crystal & method & G [GPa] & Young's modulus [GPa] \\
\hline
arsenopyrite-type RuSbTe & r2SCAN & 81 & 197 \\